First-principles data

compound & symmetry & functional & result \\
\hline
PdCa2Ba & Cmcm & DFT-r2SCAN & quadrupole coupling size (Ca) 0.870 MHz; highest NQR line (Ca) 0.181 MHz; field gradient Vzz (Pd) -5.95 ×10²¹ V/m²; field gradient's asymmetry (Pd) 0.99; quadrupole coupling size (Pd) 95.0 MHz; highest NQR line (Pd) 25.2 MHz \\
Rb3Cu2Br2Cl5 & I4/mmm & r2SCAN+U+rVV10 & quadrupole coupling size (Br) 210 MHz; highest NQR line (Br) 105 MHz \\
double perovskite CuSr2TeO6 & - & DFT-r2SCAN & quadrupole coupling size (Cu) 90.5 MHz; highest NQR line (Cu) 45.2 MHz; field gradient Vzz (Te) -8.41 ×10²¹ V/m²; field gradient's asymmetry (Te) 0.01 \\
NbMgTeO6 & P-31c & DFT-r2SCAN & quadrupole coupling size (Nb) 61.2 MHz; highest NQR line (Nb) 10.2 MHz; field gradient Vzz (Te) 1.26 ×10²¹ V/m²; field gradient's asymmetry (Te) 0.00; field gradient Vzz (O) 9.13 ×10²¹ V/m²; field gradient's asymmetry (O) 0.42 \\
Ga3RuNb2 & P6_3/mmc & DFT-r2SCAN & quadrupole coupling size (Ru) 4.70 MHz; highest NQR line (Ru) 1.41 MHz; field gradient Vzz (Ga) -6.83 ×10²¹ V/m²; field gradient's asymmetry (Ga) 0.26; quadrupole coupling size (Ga) 28.3 MHz; highest NQR line (Ga) 14.3 MHz \\
GaY8Te4S3 & R-3m & r2SCAN+rVV10 & quadrupole coupling size (S) 1.54 MHz; highest NQR line (S) 0.827 MHz \\
CsGeH3 & Pnma & DFT-r2SCAN & quadrupole coupling size (Ge) 68.5 MHz; highest NQR line (Ge) 11.4 MHz \\
IrBaO3 & P6_3mc & DFT-r2SCAN & quadrupole coupling size (O) 6.41 MHz; highest NQR line (O) 1.92 MHz \\
SrMg2P2 & P-3m1 & DFT-r2SCAN & quadrupole coupling size (Mg) 1.10 MHz; highest NQR line (Mg) 0.330 MHz; field gradient Vzz (P) 0.11 ×10²¹ V/m²; field gradient's asymmetry (P) 0.00 \\
GaTiNi2 & P6_3/mmc & DFT-r2SCAN & quadrupole coupling size (Ti) 24.5 MHz; highest NQR line (Ti) 5.26 MHz; field gradient Vzz (Ga) 12.2 ×10²¹ V/m²; field gradient's asymmetry (Ga) 0.00; quadrupole coupling size (Ga) 50.4 MHz; highest NQR line (Ga) 25.2 MHz \\
Zn2ScO6P & C2/c & DFT-r2SCAN & quadrupole coupling size (Sc) 29.1 MHz; highest NQR line (Sc) 6.17 MHz; field gradient Vzz (P) 0.95 ×10²¹ V/m²; field gradient's asymmetry (P) 0.51 \\
PtSbS & Pca2_1 & DFT-r2SCAN & quadrupole coupling size (S) 16.6 MHz; highest NQR line (S) 8.51 MHz \\
MgIn3Bi2 & I41/amd & r2SCAN+rVV10 & quadrupole coupling size (Bi) 243 MHz; highest NQR line (Bi) 37.9 MHz \\
Mo2Sc2C3 & C2/m & DFT-r2SCAN & quadrupole coupling size (Mo) 6.02 MHz; highest NQR line (Mo) 1.77 MHz \\
InCo2CsCl8 & R-3 & r2SCAN+U+rVV10 & quadrupole coupling size (Co) 9.27 MHz; highest NQR line (Co) 1.99 MHz; field gradient Vzz (In) -0.26 ×10²¹ V/m²; field gradient's asymmetry (In) 0.00; quadrupole coupling size (In) 4.91 MHz; highest NQR line (In) 0.819 MHz \\
MoTi2 & I4/mmm & DFT-r2SCAN & quadrupole coupling size (Mo) 2.27 MHz; highest NQR line (Mo) 0.680 MHz \\
ZnIrGe2 & Cmcm & DFT-r2SCAN & quadrupole coupling size (Ge) 25.8 MHz; highest NQR line (Ge) 4.21 MHz \\
In4Zn & I4/m & DFT-r2SCAN & quadrupole coupling size (In) 5.92 MHz; highest NQR line (In) 0.977 MHz \\
RbOsO3 & P63/mmc & DFT-r2SCAN & quadrupole coupling size (O) 2.67 MHz; highest NQR line (O) 0.760 MHz \\
Sn2Mg4La & P4_2/mnm & DFT-r2SCAN & quadrupole coupling size (Mg) 1.55 MHz; highest NQR line (Mg) 0.456 MHz; field gradient Vzz (Sn) 8.73 ×10²¹ V/m²; field gradient's asymmetry (Sn) 0.13 \\
Cu2Pd6Hf & C2/m & DFT-r2SCAN & quadrupole coupling size (Cu) 11.9 MHz; highest NQR line (Cu) 6.20 MHz \\
CaMg3Ga4 & P4/mmm & DFT-r2SCAN & quadrupole coupling size (Ga) 6.34 MHz; highest NQR line (Ga) 3.49 MHz \\
Al2MgCl8 & C2/c & r2SCAN+rVV10 & quadrupole coupling size (Al) 6.27 MHz; highest NQR line (Al) 1.82 MHz \\
CuLaSeS & P2_1/c & DFT-r2SCAN & quadrupole coupling size (Cu) 10.1 MHz; highest NQR line (Cu) 5.14 MHz; field gradient Vzz (Se) 17.0 ×10²¹ V/m²; field gradient's asymmetry (Se) 0.45; field gradient Vzz (S) 4.23 ×10²¹ V/m²; field gradient's asymmetry (S) 0.59 \\
MoCaF5 & P2_1/c & r2SCAN+U & quadrupole coupling size (Mo) 4.12 MHz; highest NQR line (Mo) 1.23 MHz \\
HfZnBa2Te5 & Cmc2_1 & r2SCAN+rVV10 & quadrupole coupling size (Hf) 1076 MHz; highest NQR line (Hf) 230 MHz \\
TaNb4Si3 & I4/mcm & DFT-r2SCAN & quadrupole coupling size (Nb) 6.19 MHz; highest NQR line (Nb) 1.03 MHz \\
cubic Mn3B7O13Br boracite & - & r2SCAN+U & quadrupole coupling size (Br) 0.386 MHz; highest NQR line (Br) 0.193 MHz \\
HfV4B2 & Cmmm & DFT-r2SCAN & quadrupole coupling size (B) 0.533 MHz; highest NQR line (B) 0.266 MHz \\
Pd4Ba2Ge3Sb & P-4m2 & DFT-r2SCAN & quadrupole coupling size (Sb) 281 MHz; highest NQR line (Sb) 84.3 MHz \\
Rh3CoHf4 & I4/mmm & DFT-r2SCAN & quadrupole coupling size (Co) 5.76 MHz; highest NQR line (Co) 1.23 MHz \\
Cu2DyGe2 & I4/mmm & DFT-r2SCAN & quadrupole coupling size (Ge) 26.6 MHz; highest NQR line (Ge) 4.43 MHz \\